Calculated properties

initially bare cubic TaN(100), after adsorbing 2.6 H per nm², reaction 1/2 H2(g) → H(surface), 0.77 nm² cell by rev-vdW-DF2//r2SCAN+rVV10 (remark: not checked against measurements; r2SCAN+rVV10's magnetism here may be an artefact; the starting surface has a lower form) -> ΔE_r averaged over coverage from 0 to this value -0.31 eV, mean reaction energy between 1.3 nm⁻² and this coverage -0.29 eV
reconstruction of the clean β-phase Si3N4 (0001) face, decorated with 9.3 hydrogen adatoms per nm², reaction H(g) → H(surface), 1.50 nm² surface cell by RPBE//r2SCAN+rVV10 (remark: not checked against measurements; a rebuilt layer, which a real surface needn't reach; its edge-sharing tetrahedra may be unusually reactive) -> ΔE_r averaged over coverage from 0 to this value -3.32 eV
initially bare GaN(10-10) with 4.1 N per nm² removed and 3 F put in place of each, reaction N(surface) + 3/2 F2(g) → 3 F(surface) + 1/2 N2(g), 0.99 nm² surface cell by RPBE//r2SCAN+rVV10 (remark: not checked against measurements) -> ΔE_r averaged over coverage from 0 to this value -10.12 eV
initially bare rutile-phase GeO2(110) with O replaced by Br (2 Br per O) at an areal density of 3.7 O nm⁻², reaction O(surface) + Br2(g) → 2 Br(surface) + 1/2 O2(g), 1.07 nm² surface cell by RPBE//r2SCAN+rVV10 (remark: not checked against measurements; a rebuilt layer, which a real surface needn't reach; sensitive to the slab's thickness; this coverage is unstable against its neighbours, or a lower structure was missed) -> ΔE_r averaged over coverage from 0 to this value 1.26 eV
hydroxylated MgO(111), with 13.1 bridging OH per nm², after replacing 13.1 OH per nm² by F, reaction OH(surface) + HF(g) → F(surface) + H2O(g), 0.92 nm² cell by r2SCAN+rVV10 (remark: not checked against measurements) -> ΔE_r averaged over coverage from 0 to this value -0.68 eV, mean reaction energy between 9.8 nm⁻² and this coverage -0.44 eV
8.2 N atoms nm⁻² on initially bare CoSi2(111) ending in a Si-Co-Si trilayer, reaction NH3(g) → N(surface) + 3/2 H2(g), 1.10 nm² surface cell by r2SCAN+rVV10 (remark: not checked against measurements; a rebuilt layer, which a real surface needn't reach) -> ΔE_r averaged over coverage from 0 to this value -0.14 eV
clean (2×2) adatom-reconstructed Si(111) surface, with rest atoms, after uptake of 5.2 Cl atoms/nm², reaction 1/2 Cl2(g) → Cl(surface), 1.53 nm² surface cell by rev-vdW-DF2//r2SCAN+rVV10 (remark: r2SCAN+rVV10 missed its lab check on metals; a rebuilt layer, which a real surface needn't reach) -> ΔE_r averaged over coverage from 0 to this value -2.54 eV, mean reaction energy between 3.9 nm⁻² and this coverage -2.48 eV
reconstructed C54 TiSi2(001) slab with 7.7 F per nm² adsorbed, reaction HF(g) → F(surface) + 1/2 H2(g), 1.57 nm² surface cell by rev-vdW-DF2//r2SCAN+rVV10 (remark: not checked against measurements; a rebuilt layer, which a real surface needn't reach) -> ΔE_r averaged over coverage from 0 to this value -1.51 eV
α-quartz SiO2(10-10) with 7.6 vicinal silanols per nm², after adsorbing 4.6 HF per nm², reaction HF(g) → HF(surface, split or whole), 1.31 nm² surface cell by (RPA+rSE)@PBEsol//r2SCAN+rVV10 (remark: not checked against measurements) -> ΔE_r averaged over coverage from 0 to this value -0.80 eV
initially bare (111)-oriented Cu2O after a surface uptake of 0.8 × 10¹⁴ HCl/cm², reaction HCl(g) → HCl(surface, split or whole), 1.24 nm² surface cell by r2SCAN+rVV10 (remark: not checked against measurements; a rebuilt layer, which a real surface needn't reach; its electronic state is in doubt) -> ΔE_r averaged over coverage from 0 to this value -2.22 eV
InP(110) slab, initially bare, with N surface coverage of 2.7 atoms per square nanometre, reaction N(g) → N(surface), 1.47 nm² surface cell by HSE06//r2SCAN+rVV10 (remark: r2SCAN+rVV10 missed its lab check on metals; a rebuilt layer, which a real surface needn't reach) -> ΔE_r averaged over coverage from 0 to this value -4.61 eV
originally bare a-Al2O3 slab with 7.2 S atoms/nm² substituted on O sites, reaction O(surface) + H2S(g) → S(surface) + H2O(g), 1.11 nm² surface cell by r2SCAN+rVV10 (remark: not checked against measurements; a rebuilt layer, which a real surface needn't reach; one patch of a glass that a learned potential made) -> ΔE_r averaged over coverage from 0 to this value 0.65 eV, mean reaction energy between 5.4 nm⁻² and this coverage 0.87 eV
reconstructed fluorinated wurtzite ZnO(10-10) surface bearing F, after replacement of 2.2 O atoms per nm² with 2 F each, reaction O(surface) + F2(g) → 2 F(surface) + 1/2 O2(g), 1.34 nm² surface cell by RPBE//r2SCAN+rVV10 (remark: not checked against measurements; a rebuilt layer, which a real surface needn't reach) -> ΔE_r averaged over coverage from 0 to this value -3.12 eV
4H-SiC(000-1), with one H on each top C atom, after replacing 12.2 H per nm² by F, reaction H(surface) + 1/2 F2(g) → F(surface) + 1/2 H2(g), 0.98 nm² cell by RPBE//r2SCAN+rVV10 (remark: r2SCAN+rVV10 missed its lab check on metals; a rebuilt layer, which a real surface needn't reach; on the hexagonally stacked one of this polytype's two terraces) -> ΔE_r averaged over coverage from 0 to this value -2.56 eV
initially bare Nb(110), after adsorbing 6.5 S per nm², reaction H2S(g) → S(surface) + H2(g), 0.92 nm² cell by RPBE//r2SCAN+rVV10 (remark: r2SCAN+rVV10 missed its lab check) -> ΔE_r averaged over coverage from 0 to this value -2.61 eV
Au(111) slab, initially bare, with F surface coverage of 27.5 atoms per square nanometre, reaction 1/2 F2(g) → F(surface), 0.87 nm² surface cell by r2SCAN+rVV10 (remark: this method missed its lab check; a rebuilt layer, which a real surface needn't reach) -> ΔE_r averaged over coverage from 0 to this value -1.69 eV, mean reaction energy between 20.6 nm⁻² and this coverage -1.64 eV
diamond(100)-(2×1), with one H on each dimer atom, after replacing 4.0 H per nm² by Cl, reaction H(surface) + 1/2 Cl2(g) → Cl(surface) + 1/2 H2(g), 1.01 nm² surface cell by HSE06//r2SCAN+rVV10 (remark: r2SCAN+rVV10 missed its lab check on metals) -> ΔE_r averaged over coverage from 0 to this value -0.08 eV
initially bare Pd(100), after adsorbing 6.6 Cl per nm², reaction 1/2 Cl2(g) → Cl(surface), 1.21 nm² cell by r2SCAN+rVV10 (remark: this method missed its lab check; its electronic state is in doubt; r2SCAN+rVV10's magnetism here may be an artefact) -> ΔE_r averaged over coverage from 0 to this value -2.11 eV, mean reaction energy between 3.3 nm⁻² and this coverage -1.83 eV
GaAs(110) slab, initially bare, with O surface coverage of 13.3 atoms per square nanometre, reaction H2O(g) → O(surface) + H2(g), 1.35 nm² surface cell by HSE06//r2SCAN+rVV10 (remark: r2SCAN+rVV10 missed its lab check on metals; a rebuilt layer, which a real surface needn't reach) -> ΔE_r averaged over coverage from 0 to this value 0.26 eV
initially bare rutile-phase SnO2(110) with O replaced by Br (2 Br per O) at an areal density of 7.0 O nm⁻², reaction O(surface) + Br2(g) → 2 Br(surface) + 1/2 O2(g), 1.29 nm² surface cell by RPBE//r2SCAN+rVV10 (remark: not checked against measurements; a rebuilt layer, which a real surface needn't reach; sensitive to the slab's thickness) -> ΔE_r averaged over coverage from 0 to this value 0.70 eV
initially bare Rh(100), after adsorbing 13.9 N per nm², reaction NH3(g) → N(surface) + 3/2 H2(g), 1.15 nm² cell by rev-vdW-DF2//r2SCAN+rVV10 (remark: r2SCAN+rVV10 missed its lab check; a rebuilt layer, which a real surface needn't reach; r2SCAN+rVV10's magnetism here may be an artefact) -> ΔE_r averaged over coverage from 0 to this value 0.99 eV
F-substituted anatase TiO2(001), with 10.9 O/nm² of the initially bare surface replaced by 2 F per O, reaction O(surface) + F2(g) → 2 F(surface) + 1/2 O2(g), 1.28 nm² surface cell by HSE06//r2SCAN+rVV10 (remark: not checked against measurements; a rebuilt layer, which a real surface needn't reach; the starting surface has a lower form) -> ΔE_r averaged over coverage from 0 to this value -4.53 eV
Ag(111) slab, initially bare, with Br surface coverage of 6.9 atoms per square nanometre, reaction HBr(g) → Br(surface) + 1/2 H2(g), 0.86 nm² surface cell by r2SCAN+rVV10 (remark: this method missed its lab check; a rebuilt layer, which a real surface needn't reach) -> ΔE_r averaged over coverage from 0 to this value -1.16 eV